First-principles data

| formula | case | method | remark | result |
|---|---|---|---|---|
| Si–Si backbond cleavage by aqueous HF2⁻ at SiF-Si in the H-terminated Si9 dimer cluster model of Si(100) | 3 further explicit waters, etchant at 1 mol/L, associative path | r²SCAN-D4/SMD//B3LYP-D4 | this method missed its lab check | ΔG of the reactant complex vs. separated reactants (25 °C) 26.1 kJ mol⁻¹; G(TS1) − G(separated reactants) for Si–F formation at 25 °C 42.8 kJ mol⁻¹; relative free energy ΔG of the adduct IM1 at 25 °C (separated reactants taken as zero) 25.2 kJ mol⁻¹; second-intermediate free energy referenced to the free reactants (bond broken, entering group bonded to the centre, 25 °C) 60.9 kJ mol⁻¹; relative Gibbs energy of IM3 at 25 °C (bond broken, new group bound to the center, separated reactants = 0) 46.9 kJ mol⁻¹; ΔG(separated reactants → product complex) at 25 °C -91.0 kJ mol⁻¹ |
| aqueous cleavage of the B-N bond of B(OH)2-NHB(NH2)2 (a cluster model of boron nitride) by OH⁻ | 3 further explicit waters, etchant at 1 mol/L, associative path | LC-ωPBE-D3(BJ)/SMD//B3LYP-D4 | this method missed its lab check | ΔG of the reactant complex vs. separated reactants (25 °C) 7.3 kJ mol⁻¹; Gibbs free energy of the first transition state (B-O bond formation and H transfer) relative to the separated reactants at 25 °C 67.1 kJ mol⁻¹; relative free energy ΔG of the adduct IM1 at 25 °C (separated reactants taken as zero) 27.9 kJ mol⁻¹; Gibbs free energy of the second transition state (H transfer) relative to the separated reactants at 25 °C 38.9 kJ mol⁻¹; G_rel of intermediate 2 (adduct, 25 °C, reference: reactants at infinite separation) 25.6 kJ mol⁻¹; TS3 free energy vs. free reactants (B-N bond rupture, 25 °C) 42.1 kJ mol⁻¹ |
| neutral hydrolysis of the Si-N bond in the silicon oxynitride cluster model Si(OSiH3)2(OH)-NHSiH3 in water | 3 further explicit waters, in pure water, associative path | LC-ωPBE-D3(BJ)/SMD//B3LYP-D4 | this method missed its lab check | ΔG of the reactant complex vs. separated reactants (25 °C) 11.6 kJ mol⁻¹; G(TS1) − G(separated reactants) for Si–O formation at 25 °C 51.3 kJ mol⁻¹; relative free energy ΔG of the adduct IM1 at 25 °C (separated reactants taken as zero) 48.8 kJ mol⁻¹; G_rel of intermediate 2 (adduct, 25 °C, reference: reactants at infinite separation) 81.2 kJ mol⁻¹; relative Gibbs energy of intermediate 3 (adduct, 25 °C, separated reactants = 0) 23.9 kJ mol⁻¹; ΔG(separated reactants → product complex) at 25 °C -13.8 kJ mol⁻¹ |
| the aqueous oxidation of the Ge-Ge bond of Ge(GeH3)(SiH3)(OH)-GeH3 (a cluster model of SiGe) by HO2⁻ | 3 further explicit waters, etchant at 1 mol/L, one-step oxidation | LC-ωPBE-D3(BJ)/SMD//B3LYP-D4 | this method missed its lab check | ΔG of the reactant complex vs. separated reactants (25 °C) 10.8 kJ mol⁻¹; Gibbs energy of the transition state relative to the separated reactants (2 Ge-O bonds form, Ge-Ge breaks, O-O breaks and H transfer, 25 °C) 108.1 kJ/mol; ΔG(separated reactants → product complex) at 25 °C -344.6 kJ mol⁻¹ |
| aqueous cleavage of the Ge-Si bond of Ge(OSiH3)(SiH3)2-SiH3 (a cluster model of SiGe under its native oxide) by water | 3 further explicit waters, in pure water, direct path with no adduct | ωB97M-V/C-PCM//B3LYP-D4 | this method missed its lab check | ΔG of the reactant complex vs. separated reactants (25 °C) 27.9 kJ mol⁻¹; relative free energy of the TS (Ge-O formation, Ge-Si cleavage and H transfer, separated reactants = 0, 25 °C) 171.8 kJ mol⁻¹; ΔG(separated reactants → product complex) at 25 °C 7.5 kJ mol⁻¹ |
| Si-O bond breaking by OH⁻(aq) in SiO2 modeled as a Si(OH)F2-OSiH3 cluster | 3 further explicit waters, etchant at 1 mol/L, associative path | DLPNO-CCSD(T)/CBS//B3LYP-D4 plus ωB97M-V/SMD solvation | this method missed its lab check | ΔG of the reactant complex vs. separated reactants (25 °C) -38.4 kJ mol⁻¹; Gibbs free energy of the first transition state (Si-O bond formation and 2 H transfers) relative to the separated reactants at 25 °C 25.7 kJ mol⁻¹; free energy of the adduct intermediate relative to the isolated reactants at 25 °C -54.3 kJ mol⁻¹; Gibbs energy at 25 °C of the second transition state, where the silicon–oxygen bond breaks, referenced to infinitely separated reactants 8.7 kJ mol⁻¹; ΔG(separated reactants → product complex) at 25 °C -42.4 kJ mol⁻¹ |
| cleavage of the Si–Br bond by water, assisted by HF, in the SiH(SiH3)2–Br cluster model of halogen-etched silicon in aqueous solution | 3 further explicit waters, etchant at 1 mol/L, associative path | PBE0-D3(BJ)/SMD//B3LYP-D4 | this method missed its lab check | ΔG of the reactant complex vs. separated reactants (25 °C) 31.8 kJ mol⁻¹; free energy of the adduct intermediate relative to the isolated reactants at 25 °C 24.2 kJ mol⁻¹; Gibbs energy change from the separated reactants to transition state 2 (Si–Br bond scission accompanied by 2 hydrogen transfers) at 25 °C 23.4 kJ mol⁻¹; ΔG(separated reactants → product complex) at 25 °C 4.2 kJ mol⁻¹ |
| the aqueous cleavage of the Si-N bond of Si(CH2SiH3)(OH)2-NHSiH3 (a cluster model of SiCN) by acid hydrolysis with H3O⁺ | 3 further explicit waters, etchant at 1 mol/L, associative path | PBE0-D3(BJ)/SMD//B3LYP-D4 | this method missed its lab check | ΔG of the reactant complex vs. separated reactants (25 °C) 16.4 kJ mol⁻¹; G(TS1) − G(separated reactants) for Si–O formation at 25 °C 42.9 kJ mol⁻¹; free energy of the adduct intermediate relative to the isolated reactants at 25 °C 31.9 kJ mol⁻¹; G_rel of transition state 2 (H transfer and Si–N bond rupture, 25 °C, zero at the isolated reactants) 42.0 kJ mol⁻¹; ΔG(separated reactants → product complex) at 25 °C -29.1 kJ mol⁻¹ |
| aqueous cleavage of the Si-N bond of SiF2-NH in the ring SiF2NH(SiH2NH)2 (a cluster model of silicon nitride) by F⁻ | 3 further explicit waters, etchant at 1 mol/L, associative path | ωB97M-V/SMD//B3LYP-D4 | this method missed its lab check | ΔG of the reactant complex vs. separated reactants (25 °C) 27.7 kJ mol⁻¹; Gibbs free energy of the first transition state (Si-O bond formation and H transfer) relative to the separated reactants at 25 °C 71.8 kJ mol⁻¹; relative free energy ΔG of the adduct IM1 at 25 °C (separated reactants taken as zero) 32.1 kJ mol⁻¹; ΔG(separated reactants → TS2) at 25 °C with 2 H transfers in TS2 57.6 kJ mol⁻¹; G_rel of intermediate 2 (adduct, 25 °C, reference: reactants at infinite separation) 7.5 kJ mol⁻¹; ΔG‡ for Si-F bond formation via TS3 measured from the separated reactants at 25 °C 47.6 kJ mol⁻¹ |
| hydrolytic cleavage of the germanium–silicon bond of the SiGe model compound Ge(SiH3)3-SiH3 by H2O in an aqueous medium | 3 further explicit waters, in pure water, direct path with no adduct | ωB97M-V/C-PCM//B3LYP-D4 | this method missed its lab check | ΔG of the reactant complex vs. separated reactants (25 °C) 28.3 kJ mol⁻¹; relative free energy of the TS (Ge-O formation, Ge-Si cleavage and H transfer, separated reactants = 0, 25 °C) 224.1 kJ mol⁻¹; ΔG(separated reactants → product complex) at 25 °C 48.9 kJ mol⁻¹ |
| aqueous cleavage of the Si-Si bond of Si(OH)-Si under the dimer of a nine-atom cage cut from Si(100) and capped with H (a cluster model of silicon) by water | 3 further explicit waters, in pure water, direct path with no adduct | r²SCAN-D4/SMD//B3LYP-D4 | this method missed its lab check | ΔG of the reactant complex vs. separated reactants (25 °C) 9.4 kJ mol⁻¹; G(TS1) − G(separated reactants) for Si–O formation, Si–Si cleavage and H transfer at 25 °C 87.9 kJ mol⁻¹; Gibbs free energy of the intermediate (bond cleaved, new group on the central atom) relative to the separated reactants at 25 °C 72.9 kJ mol⁻¹; ΔG(separated reactants → TS2) at 25 °C with 2 H transfers in TS2 65.5 kJ mol⁻¹; ΔG(separated reactants → product complex) at 25 °C -70.0 kJ mol⁻¹ |
| Ga–As bond cleavage in Ga(OH)2(H2O)-AsH2 (a cluster model of GaAs) by HF in aqueous solution | 3 further explicit waters, etchant at 1 mol/L, a path on which the metal first binds the new group | DLPNO-CCSD(T)/CBS//B3LYP-D4 plus ωB97M-V/SMD solvation | this method missed its lab check; includes the metal's uptake of water; the metal may hold too few waters | ΔG of the reactant complex vs. separated reactants (25 °C) 3.1 kJ mol⁻¹; G(TS1) − G(separated reactants) for Ga–F formation at 25 °C 46.6 kJ mol⁻¹; relative Gibbs energy of intermediate 1 (bond intact, new group other than H2O on the metal center, 25 °C, separated reactants = 0) -21.5 kJ mol⁻¹; Gibbs free energy of the second transition state (H transfer) relative to the separated reactants at 25 °C 65.1 kJ mol⁻¹; free energy of intermediate 2, with the bond unbroken and a new non-aqua ligand on the metal centre, relative to the isolated reactants at 25 °C 14.2 kJ mol⁻¹; TS3 free energy vs. free reactants (Ga-As bond rupture, 25 °C) 12.4 kJ mol⁻¹ |
| Ti-N bond-breaking reaction in wet etching of an oxidized titanium nitride surface (modeled as the cluster Ti(OH)3-NHTi(OH)3) by aqueous H2SO4 | 3 further explicit waters, etchant at 1 mol/L, its parts already together, a path on which the metal first binds the new group | PBE0-D3(BJ)/SMD//B3LYP-D4 | this method missed its lab check; includes the metal's uptake of water; the metal may hold too few waters; forms with a further bridge, which can be much lower, were left out | ΔG of the reactant complex vs. separated reactants (25 °C) -50.0 kJ mol⁻¹; G(TS1) − G(separated reactants) for Ti–O formation at 25 °C -38.1 kJ mol⁻¹; relative Gibbs energy of intermediate 1 (bond intact, new group other than H2O on the metal center, 25 °C, separated reactants = 0) -85.6 kJ mol⁻¹; Gibbs free energy change ΔG on going from the separated reactants to the second TS (Ti–O bond formation) at 25 °C -57.5 kJ mol⁻¹; free energy of intermediate 2, with the bond unbroken and a new non-aqua ligand on the metal centre, relative to the isolated reactants at 25 °C -82.9 kJ mol⁻¹; ΔG(separated reactants → product complex) at 25 °C -127.2 kJ mol⁻¹ |
| the aqueous cleavage of the Si-O bond of Si(NH2)2(OH)-OSiH3 (a cluster model of silicon oxynitride) by HF2⁻ | 3 further explicit waters, etchant at 1 mol/L, associative path | ωB97M-V/C-PCM//B3LYP-D4 | this method missed its lab check | ΔG of the reactant complex vs. separated reactants (25 °C) 31.3 kJ mol⁻¹; G(TS1) − G(separated reactants) for Si–F formation at 25 °C 53.1 kJ mol⁻¹; relative free energy ΔG of the adduct IM1 at 25 °C (separated reactants taken as zero) -19.5 kJ mol⁻¹; Gibbs free energy change ΔG on going from the separated reactants to the second TS (Si–O bond formation) at 25 °C 46.6 kJ mol⁻¹; G_rel of intermediate 2 (adduct, 25 °C, reference: reactants at infinite separation) 32.3 kJ mol⁻¹; G_rel of the 3rd TS (2 H transfers, T = 25 °C, separated reactants as reference) 38.1 kJ mol⁻¹ |
| aqueous reaction Si(NH2)(OH)2-NH2 + HF2⁻ (Si–N scission, SiN_x cluster model) | 3 further explicit waters, etchant at 1 mol/L, associative path | ωB97M-V/SMD//B3LYP-D4 | this method missed its lab check | ΔG of the reactant complex vs. separated reactants (25 °C) 5.5 kJ mol⁻¹; G(TS1) − G(separated reactants) for Si–F formation at 25 °C 38.1 kJ mol⁻¹; relative free energy ΔG of the adduct IM1 at 25 °C (separated reactants taken as zero) -28.9 kJ mol⁻¹; G_rel of intermediate 2 (adduct, 25 °C, reference: reactants at infinite separation) -37.3 kJ mol⁻¹; Gibbs energy at 25 °C of the second transition state, where the silicon–nitrogen bond breaks, referenced to infinitely separated reactants -21.0 kJ mol⁻¹; ΔG(separated reactants → product complex) at 25 °C -59.8 kJ mol⁻¹ |
| the aqueous cleavage of the Si-O bond of Si(C3H7)(OH)2-OSiH3 (a cluster model of a low-k film or a silane's monolayer) by HF2⁻ | 3 further explicit waters, etchant at 1 mol/L, associative path | ωB97M-V/SMD//B3LYP-D4 | this method missed its lab check | ΔG of the reactant complex vs. separated reactants (25 °C) 13.6 kJ mol⁻¹; G(TS1) − G(separated reactants) for Si–F formation at 25 °C 62.2 kJ mol⁻¹; free energy of the adduct intermediate relative to the isolated reactants at 25 °C 46.8 kJ mol⁻¹; G_rel of transition state 2 (H transfer and Si–O bond rupture, 25 °C, zero at the isolated reactants) 55.4 kJ mol⁻¹; ΔG(separated reactants → product complex) at 25 °C 18.3 kJ mol⁻¹ |
| Si-O bond breaking by HF2⁻(aq) in SiO2 modeled as a Si(OSiH3)2Cl-OSiH3 cluster | 3 further explicit waters, etchant at 1 mol/L, associative path | ωB97M-V/C-PCM//B3LYP-D4 | this method missed its lab check | ΔG of the reactant complex vs. separated reactants (25 °C) 41.6 kJ mol⁻¹; G(TS1) − G(separated reactants) for Si–F formation at 25 °C 39.7 kJ mol⁻¹; relative free energy ΔG of the adduct IM1 at 25 °C (separated reactants taken as zero) 13.2 kJ mol⁻¹; G_rel of intermediate 2 (adduct, 25 °C, reference: reactants at infinite separation) 42.7 kJ mol⁻¹; TS3 free energy vs. free reactants (Si-O bond rupture, 25 °C) 58.6 kJ mol⁻¹; ΔG(separated reactants → product complex) at 25 °C -4.7 kJ mol⁻¹ |
| the aqueous cleavage of the Si-As bond of SiH2(OH)-AsH2 (a cluster model of arsenic-doped silicon) by F⁻ | 3 further explicit waters, etchant at 1 mol/L, associative path | DLPNO-CCSD(T)/CBS//B3LYP-D4 plus ωB97M-V/SMD solvation | this method missed its lab check | ΔG of the reactant complex vs. separated reactants (25 °C) 23.8 kJ mol⁻¹; G(TS1) − G(separated reactants) for Si–F formation at 25 °C 50.7 kJ mol⁻¹; relative free energy ΔG of the adduct IM1 at 25 °C (separated reactants taken as zero) 23.6 kJ mol⁻¹; Gibbs energy at 25 °C of the second transition state, where the silicon–arsenic bond breaks, referenced to infinitely separated reactants 32.9 kJ mol⁻¹; second-intermediate free energy referenced to the free reactants (bond broken, entering group bonded to the centre, 25 °C) 22.1 kJ mol⁻¹; Gibbs free energy change at 25 °C from the isolated reactants to the third transition state (transfer of hydrogen) 25.2 kJ mol⁻¹ |
| H3O⁺-assisted hydrolysis of Al(OH)2(H2O)–OAl(OH)2(H2O) (a cluster mimicking Al2O3) at the Al–O bond in water | 3 further explicit waters, etchant at 1 mol/L, hydrolysis | PBE0-D3(BJ)/SMD//B3LYP-D4 | this method missed its lab check; includes the metal's uptake of water; the metal may hold too few waters; forms with a further bridge, which can be much lower, were left out | ΔG of the reactant complex vs. separated reactants (25 °C) -39.3 kJ mol⁻¹; free energy barrier to Al–O bond breaking measured from the isolated reactants at 25 °C 10.6 kJ mol⁻¹; ΔG(separated reactants → product complex) at 25 °C -10.3 kJ mol⁻¹ |
| solution-phase Si-Si bond oxidation of SiH2(SiH3)-SiH3 (Si cluster model, oxidizer: H2O2, solvent: water) | 3 further explicit waters, etchant at 1 mol/L, multistep oxidation | PBE0-D3(BJ)/SMD//B3LYP-D4 | this method missed its lab check | ΔG of the reactant complex vs. separated reactants (25 °C) 29.9 kJ mol⁻¹; Gibbs free energy of the first transition state (Si-O bond formation and 2 H transfers) relative to the separated reactants at 25 °C 105.4 kJ mol⁻¹; intermediate Gibbs free energy w.r.t. reactants at infinite separation (unbroken bond, 25 °C) 104.3 kJ mol⁻¹; Gibbs energy at 25 °C of the second activated complex (formation of Si–O, scission of Si–Si and O–O, transfer of hydrogen) taking the separated reactants as zero 119.3 kJ mol⁻¹; ΔG(separated reactants → product complex) at 25 °C -438.4 kJ mol⁻¹ |
| the aqueous cleavage of the Si-N bond of Si(OH)3-NHCH3 (a cluster model of SiCN) by water (helped by H3PO4) | 3 further explicit waters, etchant at 1 mol/L, associative path | r²SCAN-D4/SMD//B3LYP-D4 | this method missed its lab check | ΔG of the reactant complex vs. separated reactants (25 °C) -26.5 kJ mol⁻¹; G(TS1) − G(separated reactants) for Si–O formation at 25 °C -7.0 kJ mol⁻¹; relative free energy ΔG of the adduct IM1 at 25 °C (separated reactants taken as zero) -24.1 kJ mol⁻¹; G_rel of intermediate 2 (adduct, 25 °C, reference: reactants at infinite separation) -28.1 kJ mol⁻¹; TS3 free energy vs. free reactants (Si-N bond rupture, 25 °C) -6.4 kJ mol⁻¹; ΔG(separated reactants → product complex) at 25 °C -95.5 kJ mol⁻¹ |
| Sc–N bond cleavage in Sc(OH)2(H2O)-NHSc(OH)2(H2O) (a cluster model of ScN) by HF in aqueous solution | 3 further explicit waters, etchant at 1 mol/L, a path on which the metal first binds the new group | PBE0-D3(BJ)/SMD//B3LYP-D4 | this method missed its lab check; includes the metal's uptake of water; the metal may hold too few waters; forms with a further bridge, which can be much lower, were left out | ΔG of the reactant complex vs. separated reactants (25 °C) -75.6 kJ mol⁻¹; G(TS1) − G(separated reactants) for Sc–F formation at 25 °C -37.1 kJ mol⁻¹; G(intermediate) − G(separated reactants) at 25 °C (bond intact, new non-aqua ligand on the metal) -96.2 kJ mol⁻¹; G_rel of transition state 2 (H transfer and Sc–N bond rupture, 25 °C, zero at the isolated reactants) -43.6 kJ mol⁻¹; ΔG(separated reactants → product complex) at 25 °C -135.7 kJ mol⁻¹ |
| the aqueous cleavage of the Ga-O bond of GaF2(H2O)-OGa(OH)2(H2O) (a cluster model of Ga2O3) by OH⁻ | 3 further explicit waters, etchant at 1 mol/L, hydrolysis | ωB97M-V/C-PCM//B3LYP-D4 | this method missed its lab check; includes the metal's uptake of water; the metal may hold too few waters; forms with a further bridge, which can be much lower, were left out | ΔG of the reactant complex vs. separated reactants (25 °C) -98.3 kJ mol⁻¹; free energy barrier to Ga–O bond breaking measured from the isolated reactants at 25 °C -71.3 kJ mol⁻¹; ΔG(separated reactants → product complex) at 25 °C -71.7 kJ mol⁻¹ |
| aqueous-phase oxidation by peroxyacetic acid of the Si-Si bond in silicon modeled as a Si(SiH3)2(OH)-SiH3 cluster | 3 further explicit waters, etchant at 1 mol/L, multistep oxidation | DLPNO-CCSD(T)/CBS//B3LYP-D4 plus ωB97M-V/SMD solvation | this method missed its lab check | ΔG of the reactant complex vs. separated reactants (25 °C) 23.4 kJ mol⁻¹; G(TS1) − G(separated reactants) for Si–O formation at 25 °C 98.8 kJ mol⁻¹; free energy of the adduct intermediate relative to the isolated reactants at 25 °C 86.2 kJ mol⁻¹; relative Gibbs energy of TS2 at 25 °C (forming Si–O, breaking Si–Si and O–O, separated reactants = 0) 90.4 kJ mol⁻¹; ΔG(separated reactants → product complex) at 25 °C -508.7 kJ mol⁻¹ |